Calculated properties

GGA-PBEsol predicts that ordered Mg0.25Zn0.75O in P3m1 (ε_biax = +0.5% in the (11-20) plane) has a mh* (harmonic average over directions) of 0.611 m0, an elastic strain energy of 0.276 meV atom⁻¹ and a direction-averaged in-plane stress σip (positive for tension) of 0.901 GPa.
MACE-MPA-0 (machine-learned potential) predicts that Nb2TiVO8 in Cm (remark: without LO-TO splitting) has a highest Γ-point phonon frequency of 754 1/cm.